crystal & system & functional & remark & ⁶⁷Zn C_Q [MHz] & electric field gradient asymmetry parameter \\
\hline
low-density non-crystalline InGaZnO₄ (mass density 4.75 g/cm³) & Zn atom (neighbours O at 1.89, 1.94 and 2.16 Å; H at 1.82 Å; nearest metal Zn at 2.83 Å; 1.82 Å from the defect) at an O vacancy holding two H (charge 0; as two H on metals; the missing O was bonded to 1 In and 3 Zn; nearest metals Zn at 1.9 Å, In at 2.0 Å, Zn at 2.1 Å, Zn at 2.9 Å and Zn at 3.1 Å) & HSE06 on r2SCAN geometries & such values missed their lab check; a learned potential made the glass & -31.3 & 0.48 \\